DFT results

When the gadolinium ruthenium boride Gd2RuB6 in Pbam is calculated with r2SCAN, the nearest neighbours (B–B) is 1.72 Å, the nearest neighbours (Ru–B) is 2.35 Å and the nearest neighbours (Gd–B) is 2.63 Å.